Computed values

r2SCAN ΔSCF on r2SCAN+rVV10 geometries gives a surface O atom (bonded to 2 Al, and to Al of the adsorbate; level with the adsorbate-free surface's top heavy atom) beside intact adsorbed AlMe3 on bare amorphous Al2O3 (coverage 0.90 per nm²) (remark: its lab check passed, but had no case like this; one small patch, and a learned potential made the glass; at best metastable, as a reacted form is lower) a core-level O 1s binding energy (from the vacuum level of the adsorbate-free surface, calibrated to one measured line) of 536.75 eV, a core-level O 1s binding-energy shift (relative to the substrate's own line) of -0.12 eV, an initial-state part of the O 1s shift (relative to the substrate's own line) of -0.23 eV and a final-state (screening) part of the O 1s shift (relative to the substrate's own line) of 0.11 eV. PBEsol ΔSCF on r2SCAN+rVV10 geometries gives a surface O atom (bonded to 2 Ga, and to Si of the adsorbate; 0.9 Å above the adsorbate-free surface's top heavy atom) beside reacted SiHMe3 (split into C3H9Si (on O) and H (on Ga)) on adsorbate-free β-Ga₂O₃(010) (at a coverage of 0.73/nm²) (remark: its lab check passed, but had no case like this; the surface is metastable, as it has a lower form; other products may be lower) a core-level O 1s binding energy (from the vacuum level of the adsorbate-free surface, calibrated to one measured line) of 537.45 eV and a core-level O 1s binding-energy shift (relative to the substrate's own line) of 1.03 eV. HSE06 ΔSCF on r2SCAN+rVV10 geometries gives a surface O atom (bonded to H and Si, and to Cr of the adsorbate; donating an H bond to O; 0.3 Å below the adsorbate-free surface's top heavy atom) beside the adsorbed product of the step Cr(CO)6 → Cr(CO)5* + CO on (101) face of alpha-cristobalite SiO₂ carrying 4.9 hydroxyls per square nanometre as single silanols (at a coverage of 0.61/nm²) (remark: its lab check passed, but had no case like this; the product may have lower forms) a core-level O 1s binding energy (from the vacuum level of the adsorbate-free surface, calibrated to one measured line) of 538.81 eV and a core-level O 1s binding-energy shift (relative to the substrate's own line) of 0.86 eV. r2SCAN ΔSCF on r2SCAN+rVV10 geometries predicts that a surface O atom (bonded to 2 Zn, and to Al of the adsorbate; 1.5 Å below the adsorbate-free surface's top heavy atom) beside reacted AlMe2Cl (split into C2H6Al (on F, O and Zn) and Cl (on Zn)) on fluorinated wurtzite ZnO(101̄0) with 11.9 F per nm² (at a coverage of 0.75/nm²) (remark: its lab check passed, but had no case like this; the surface is metastable, as it has a lower form; other products may be lower) has a core-level O 1s binding energy (from the vacuum level of the adsorbate-free surface, calibrated to one measured line) of 537.33 eV, a core-level O 1s binding-energy shift (relative to the substrate's own line) of 0.16 eV, an initial-state part of the O 1s shift (relative to the substrate's own line) of -0.31 eV and a final-state (screening) part of the O 1s shift (relative to the substrate's own line) of 0.47 eV. PBEsol ΔSCF on r2SCAN+rVV10 geometries predicts that an O atom (in C6H19N3OTa; bonded to H and Ta, and to 2 La of the surface; donating an H bond to O) of the adsorbed product of the step O-Ta(NMe2)4* + H2O → O-Ta(NMe2)3(OH)* + HNMe2 (earlier: Ta(NMe2)5 binds at O-H and loses NMe2 as HNMe2) on hydroxylated hexagonal La2O3(0001), with 10.0 OH per nm² (coverage 0.83 per nm²) (remark: its lab check passed, but had no case like this; one of several forms of this termination; the surface is metastable, as it has a lower form; the product may have lower forms; a little less sure, as it converged slowly) has a core-level O 1s binding energy (from the vacuum level of the adsorbate-free surface, calibrated to one measured line) of 534.67 eV. PBEsol ΔSCF on r2SCAN+rVV10 geometries gives an O atom (in C6H18N3O3Ti; bonded to H and O; donating an H bond to O) of the adsorbed product of the step O-Ti(NMe2)3* + O3 → O-Ti(NMe2)2(NMeCH2-OOOH)* (earlier: Ti(NMe2)4 binds at O-H and loses NMe2 as HNMe2) on hydroxylated anatase TiO₂(001) surface (4.7 terminal OH/nm²) (at a coverage of 0.78/nm²) (remark: its lab check passed, but had no case like this; the real surface's full reconstruction is left out; the product may have lower forms; less sure, as electrons probably drifted into a level that the hole pulls down) a core-level O 1s binding energy (from the vacuum level of the adsorbate-free surface, calibrated to one measured line) of 538.95 eV and a core-level O 1s binding-energy shift (relative to the substrate's own line) of 3.27 eV. HSE06 ΔSCF on r2SCAN+rVV10 geometries predicts that a surface O atom (bonded to 3 Hf; 3.2 Å below the adsorbate-free surface's top heavy atom) beside intact adsorbed AlMe2(OiPr) on monoclinic HfO₂(1̄11) fluorinated to 18.3 F atoms/nm² (at a coverage of 0.76/nm²) (remark: its lab check passed, but had no case like this; the surface is metastable, as it has a lower form; a bond of the surface opens) has a core-level O 1s binding energy (from the vacuum level of the adsorbate-free surface, calibrated to one measured line) of 537.75 eV and a core-level O 1s binding-energy shift (relative to the substrate's own line) of -0.20 eV. PBEsol ΔSCF on r2SCAN+rVV10 geometries gives an O atom (bonded to C, and to Zr of the surface) of intact adsorbed tricarbonyl(1,3-cyclohexadiene)ruthenium on OH-terminated m-ZrO₂(1̄11) (4.5 bridging OH nm⁻²) (at a coverage of 0.75/nm²) (remark: its lab check passed, but had no case like this) a core-level O 1s binding energy (from the vacuum level of the adsorbate-free surface, calibrated to one measured line) of 538.64 eV and a core-level O 1s binding-energy shift (relative to the substrate's own line) of 3.81 eV. r2SCAN ΔSCF on r2SCAN+rVV10 geometries predicts that an O atom (in ClMoO2; bonded to Mo, and to Ni of the surface; one of 2 alike) of the adsorbed product of the step MoO2Cl2 → MoO2Cl* + Cl* on bare Ni(111) (coverage 1.20 per nm²) (remark: its lab check passed, but had no case like this; the product may have lower forms) has a core-level O 1s binding energy (from the Fermi level, calibrated to one measured line) of 530.02 eV. HSE06 ΔSCF on r2SCAN+rVV10 geometries gives a surface O atom (bonded to 5 Mg, and to Ti of the adsorbate; 0.2 Å above the adsorbate-free surface's top heavy atom) beside the adsorbed product of the step TiCl4 → TiCl3* + Cl* on pristine MgO (100) facet (at a coverage of 0.71/nm²) (remark: its lab check passed, but had no case like this; the product may have lower forms) a core-level O 1s binding energy (from the vacuum level of the adsorbate-free surface, calibrated to one measured line) of 534.49 eV and a core-level O 1s binding-energy shift (relative to the substrate's own line) of 0.80 eV.